{"formula": "HfZrBi (110)", "sg": "#107", "case": "10.6 Å film", "xc": "HISS", "work function φ [eV]": 3.83}
{"formula": "Zr2SeTe3", "case": "Sb substituting for Zr (next to 6 Te) in a sheet, 1 in 12", "xc": "WC", "work function φ [eV]": 5.22}
{"formula": "Fe2Co3Pt4 (001)", "sg": "#12", "case": "7.5 Å film", "xc": "r2SCAN", "work function φ [eV]": 4.31}
{"formula": "Ir2Ni", "sg": "I4/mmm", "case": "(001) surface, 10.8 Å film", "xc": "vdW-DF-C09", "work function φ [eV]": 5.58}
{"formula": "Cu2Al5 (101)", "sg": "#139", "case": "8.3 Å film", "xc": "r2SCAN", "work function φ [eV]": 4.07}
{"formula": "Pt5Ge (110)", "sg": "#12", "case": "13.4 Å film", "xc": "r2SCAN", "work function φ [eV]": 5.41}
{"formula": "CaCo2SiP (100)", "sg": "#107", "case": "3.8 Å film", "xc": "v2-sregTM", "work function φ [eV]": 4.05}
{"formula": "Rh (0001)", "sg": "#166", "case": "19.6 Å film", "xc": "PBEsol", "work function φ [eV]": 5.23, "experiment": "Rh (fcc, Fm-3m): work function = 4.98 eV (298 K)"}
{"formula": "MnIr2Al3", "sg": "P4/mmm", "case": "(101) surface, 11.2 Å film", "xc": "r2SCAN", "work function φ [eV]": 4.38}
{"formula": "TiAu", "case": "(100)-cut slab, about 14 Å thick, with Ag for the outermost Au", "xc": "vdW-DF", "work function φ [eV]": 3.97}
{"formula": "BaMnP2Se8", "sg": "P-3", "case": "(10-10) surface, 5.3 Å film", "xc": "r2SCAN", "work function φ [eV]": 5.45}
{"formula": "IrGa2O6 (100)", "sg": "#58", "case": "9.0 Å film", "xc": "r2SCAN+D3(BJ)", "work function φ [eV]": 7.06}
{"formula": "Hf2SiAsTe2", "case": "neutral Hf-on-Te antisite in a sheet, 54-atom cell", "xc": "r2SCAN", "remark": "doubtful", "work function φ [eV]": 4.14}
{"formula": "CoNbGe2 (100)", "sg": "#129", "case": "5.5 Å film", "xc": "LDA", "work function φ [eV]": 4.81}
{"formula": "SrAl", "case": "(10-10)-cut slab, about 12 Å thick, with Ga for the outermost Al", "xc": "r2SCAN", "work function φ [eV]": 2.70}
{"formula": "ZnAl3 (110)", "sg": "#123", "case": "10.0 Å film", "xc": "HISS", "work function φ [eV]": 4.47}
{"formula": "Ba2NiGe (11-20)", "sg": "#160", "case": "6.4 Å film", "xc": "mTASK", "work function φ [eV]": 1.54}
{"formula": "Mg2NbPd3 (110)", "sg": "#123", "case": "8.2 Å film", "xc": "PBEsol", "work function φ [eV]": 4.23}
{"formula": "MgCo5Ga4 (110)", "sg": "#123", "case": "8.1 Å film", "xc": "HSE06", "remark": "doubtful", "work function φ [eV]": 4.37}
{"formula": "MnAl2 (010)", "sg": "#70", "case": "9.8 Å film", "xc": "LDA", "work function φ [eV]": 4.93}
{"formula": "Ag4Al7 (100)", "sg": "#12", "case": "9.1 Å film", "xc": "HSE12s", "work function φ [eV]": 3.84}
{"formula": "V2W (10-10)", "sg": "#164", "case": "14.7 Å film", "xc": "LDA", "work function φ [eV]": 4.14}
{"formula": "PtNi4CuAl4 (010)", "sg": "#38", "case": "7.6 Å film", "xc": "PBEsol", "work function φ [eV]": 4.84}
{"formula": "TiW2Mn", "sg": "F-43m", "case": "(110) surface, 4.3 Å film", "xc": "BLYP", "work function φ [eV]": 3.65}